First-principles data

With ωB97M-V/SMD//B3LYP-D4 with no outer waters, we obtain for [InF₅(H₂O)]2− in water (octahedral, singlet) an In IAO atomic charge of 1.64 e, an average net charge per F ligand from IAO population analysis of -0.75 e, a sum of IAO atomic charges over the coordinated water molecule of 0.13 e and a highest IAO charge on any H atom of 0.430 e. Calculations on a Si atom (bonded to 1 F at 1.62 Å, 1 N at 1.74 Å and 2 Si at 2.33 to 2.36 Å; bonded to the added F; 1.3 Å into the Si from the interface) at a regular Si-Si bond with added F (charge -1; 1.2 Å into the Si from the interface) in a stack of nitrogen-containing SiO₂ on the (001) surface of silicon with PBEsol ΔSCF on HSE06 geometries (remark: atoms' shifts narrowly missed their lab check; one small model of the interface; atoms move off their sites; the frozen core made Si's shifts 12% too large in test molecules) yield a ΔEB(Si 2p) referenced to the mean EB inside the Si without the defect of 1.19 eV, a Si 2p ΔBE (initial-state part, ref. mean BE inside the Si without the defect) of 0.59 eV and a Si 2p BE shift due to core-hole screening, relative to the mean line inside the Si in the absence of the defect of 0.60 eV.